First-principles data

- SiOCN (amorphous, 11 at% H, model formula Si$_{40}$O$_{40}$N$_{18}$C$_{10}$H$_{14}$), one CH4 molecule, at one cell's bottleneck, in a ring of 11 Si, 2 C, 2 N and 7 O atoms, centred 2.29 Å from the nearest atom of the undisturbed glass, closest contact H to H 1.88 Å: r2SCAN on r2SCAN+rVV10 geometries (remark: not checked against measurements; the glass is a bond-switching model) bottleneck energy of the easiest permeation path through the glass, relative to the permeant in vacuum 0.58 eV, E$_{a}$ for diffusion (highest transition state on the easiest route through the glass vs. the most stable site) 0.71 eV
- amorphous fluorinated silicon oxide (SiOF) with 7 at.% fluorine (simulation cell Si$_{36}$F$_{8}$O$_{68}$), one Xe atom, in the ring of 7 Si and 7 O forming one cell's limiting constriction, whose centre lies 2.47 Å from the nearest atom of the undistorted network, shortest contact 2.94 Å for Xe···O: r2SCAN on r2SCAN+rVV10 geometries (remark: not checked against measurements; the glass is a bond-switching model) bottleneck energy of the easiest permeation path through the glass, relative to the permeant in vacuum 1.67 eV, E$_{a}$ for diffusion (highest transition state on the easiest route through the glass vs. the most stable site) 1.70 eV
- densified amorphous SiO2, one HF molecule: rev-vdW-DF2 on r2SCAN+rVV10 geometries (remark: not checked against measurements; the glass is a bond-switching model; in some cells a lower path may be missing) median permeation barrier over 5 cells (highest point on the lowest-barrier path through the glass, relative to the free gas) 0.74 eV, overall diffusion barrier along the optimal minimum-energy path (MEP) through the glass, referenced to the lowest-energy site (5-cell median) 1.09 eV
- Si$_{28}$B$_{6}$P$_{4}$O$_{75}$ glass (a borophosphosilicate with Si, B and P in the atomic proportions 14:3:2), one NO molecule, at one cell's bottleneck, in a ring of 5 Si, 1 B, 1 P and 7 O atoms, centred 2.21 Å from the nearest atom of the undisturbed glass, closest contact N to B 2.52 Å: r2SCAN+rVV10 (remark: not checked against measurements; the glass is a bond-switching model; the search can miss sites where the gas takes an electron or reacts) bottleneck energy of the easiest permeation path through the glass, relative to the permeant in vacuum 0.39 eV, E$_{a}$ for diffusion (highest transition state on the easiest route through the glass vs. the most stable site) 0.74 eV, zero-point energy (ZPE) correction to the energy barrier for permeation 0.05 eV
- Si$_{22}$C$_{22}$O$_{33}$H$_{66}$ model of organosilicate glass (SiCOH) with a methyl-to-silicon ratio of 1, one H2O molecule, at the bottleneck of one simulation cell, centered 1.65 Å from the nearest atom of the unperturbed glass, shortest guest–host contact H···H 2.07 Å: r2SCAN on r2SCAN+rVV10 geometries (remark: not checked against measurements; the glass is a bond-switching model; a lower path may be missing) bottleneck energy of the easiest permeation path through the glass, relative to the permeant in vacuum 0.01 eV, E$_{a}$ for diffusion (highest transition state on the easiest route through the glass vs. the most stable site) 0.42 eV
- non-crystalline SiC hydrogenated to 42 at.% H (cell formula Si$_{40}$C$_{44}$H$_{60}$), one H2O molecule, at the bottleneck of one simulation cell, centered 1.4 Å from the nearest atom of the unperturbed glass, shortest guest–host contact H···H 1.45 Å: r2SCAN+rVV10 (remark: not checked against measurements; the glass is a bond-switching model) bottleneck energy of the easiest permeation path through the glass, relative to the permeant in vacuum 0.39 eV, E$_{a}$ for diffusion (highest transition state on the easiest route through the glass vs. the most stable site) 0.83 eV, zero-point energy (ZPE) correction to the energy barrier for permeation 0.07 eV
- threefold-coordinated (sp²) amorphous BN, one H2 molecule: rev-vdW-DF2 on r2SCAN+rVV10 geometries (remark: not checked against measurements; the glass is a bond-switching model; for the intact gas, which may also react with the glass; in some cells the gas reacts beyond the saddle) median permeation barrier over 5 cells (highest point on the lowest-barrier path through the glass, relative to the free gas) 1.19 eV, overall diffusion barrier along the optimal minimum-energy path (MEP) through the glass, referenced to the lowest-energy site (5-cell median) 1.38 eV
- organosilicate glass (SiCOH) with 25% of the bridging O atoms replaced by CH$_{2}$ (Si$_{32}$C$_{16}$O$_{48}$H$_{32}$ supercell), one NH3 molecule: rev-vdW-DF2 on r2SCAN+rVV10 geometries (remark: not checked against measurements; the glass is a bond-switching model; in some cells a lower path may be missing, or the top is approximate, as no saddle converged, or what the saddle joins is unconfirmed) median permeation barrier over 5 cells (highest point on the lowest-barrier path through the glass, relative to the free gas) 0.45 eV, overall diffusion barrier along the optimal minimum-energy path (MEP) through the glass, referenced to the lowest-energy site (5-cell median) 0.91 eV
- organosilica glass (SiCOH) with Si:CH3 = 3:2 (model composition Si$_{27}$C$_{18}$O$_{45}$H$_{54}$), one Xe atom, closest guest–host pair Xe···H at 2.90 Å, in one cell's bottleneck centred 1.54 Å from the nearest atom of the glass without the guest: r2SCAN+rVV10 (remark: not checked against measurements; the glass is a bond-switching model) bottleneck energy of the easiest permeation path through the glass, relative to the permeant in vacuum 0.92 eV, E$_{a}$ for diffusion (highest transition state on the easiest route through the glass vs. the most stable site) 0.98 eV, zero-point energy (ZPE) correction to the energy barrier for permeation 0.01 eV
- amorphous-phase Si$_{4}$O$_{5}$N$_{2}$, one CH4 molecule: r2SCAN+rVV10 (remark: not checked against measurements; a learned potential made the glass) median permeation barrier over 5 cells (highest point on the lowest-barrier path through the glass, relative to the free gas) 2.80 eV, permeation barrier including zero-point energy, from the gas phase to the top of the easiest path through the glass (median over 5 cells) 3.00 eV, overall diffusion barrier along the optimal minimum-energy path (MEP) through the glass, referenced to the lowest-energy site (5-cell median) 2.77 eV, zero-point-corrected migration barrier (maximum along the most favorable pathway through the glass, referenced to the deepest site, median of 5 simulation cells) 2.87 eV
- phosphosilicate glass with one P to eight Si (modelled as Si32P4O74), one H2 molecule, at one cell's bottleneck, in a ring of 6 Si and 6 O atoms, centred 2.15 Å from the nearest atom of the undisturbed glass, closest contact H to O 2.25 Å: r2SCAN+rVV10 (remark: not checked against measurements; the glass is a bond-switching model) bottleneck energy of the easiest permeation path through the glass, relative to the permeant in vacuum 0.42 eV, E$_{a}$ for diffusion (highest transition state on the easiest route through the glass vs. the most stable site) 0.57 eV, zero-point energy (ZPE) correction to the energy barrier for permeation 0.15 eV
- amorphous Al2O3, one H2 molecule, at one cell's bottleneck, in a ring of 6 Al and 6 O atoms, centred 1.62 Å from the nearest atom of the undisturbed glass, closest contact H to Al 1.91 Å: r2SCAN on r2SCAN+rVV10 geometries (remark: not checked against measurements; a learned potential made the glass) bottleneck energy of the easiest permeation path through the glass, relative to the permeant in vacuum 2.75 eV, E$_{a}$ for diffusion (highest transition state on the easiest route through the glass vs. the most stable site) 2.62 eV
- amorphous hydrogenated silicon carbonitride (a-SiCN:H) containing 39 at.% hydrogen (Si$_{36}$N$_{22}$C$_{28}$H$_{54}$ model), one Ar atom, one cell's bottleneck, ring composition 12 Si, 5 C, 7 N, center 1.4 Å from the nearest unperturbed host atom, shortest guest–host distance 2.29 Å (Ar–H): r2SCAN+rVV10 (remark: not checked against measurements; the glass is a bond-switching model) bottleneck energy of the easiest permeation path through the glass, relative to the permeant in vacuum 1.73 eV, E$_{a}$ for diffusion (highest transition state on the easiest route through the glass vs. the most stable site) 1.99 eV, zero-point energy (ZPE) correction to the energy barrier for permeation 0.03 eV
- amorphous SiO$_{2}$ (OH/Si = 1/6, modeled as Si$_{36}$O$_{75}$H$_{6}$), one Xe atom, closest guest–host pair Xe···H at 2.69 Å, in one cell's bottleneck centred 1.1 Å from the nearest atom of the glass without the guest: rev-vdW-DF2 on r2SCAN+rVV10 geometries (remark: not checked against measurements; the glass is a bond-switching model) bottleneck energy of the easiest permeation path through the glass, relative to the permeant in vacuum 1.37 eV, E$_{a}$ for diffusion (highest transition state on the easiest route through the glass vs. the most stable site) 1.36 eV
- amorphous Si:H at 10 at.% H concentration (cell composition H$_{12}$Si$_{108}$), one H2 molecule, bottleneck in one glass model, ring made of 7 silicon atoms, centred 1.97 Å from the nearest unperturbed host atom, closest guest–host contact H–Si at 1.94 Å: rev-vdW-DF2 on r2SCAN+rVV10 geometries (remark: not checked against measurements; a learned potential made the glass; for the intact gas, which may also react with the glass) bottleneck energy of the easiest permeation path through the glass, relative to the permeant in vacuum 1.54 eV, E$_{a}$ for diffusion (highest transition state on the easiest route through the glass vs. the most stable site) 1.61 eV
- amorphous-phase HfSiO$_{4}$, one Ne atom, at the migration bottleneck of one glass model, inside a ring with 2 Hf, 4 Si and 6 O members, centred 1.85 Å from the nearest atom before gas insertion, tightest contact 2.29 Å from guest Ne to host O: PBE0-D3(BJ) on r2SCAN+rVV10 geometries (remark: not checked against measurements; a learned potential made the glass) bottleneck energy of the easiest permeation path through the glass, relative to the permeant in vacuum 0.97 eV, E$_{a}$ for diffusion (highest transition state on the easiest route through the glass vs. the most stable site) 1.01 eV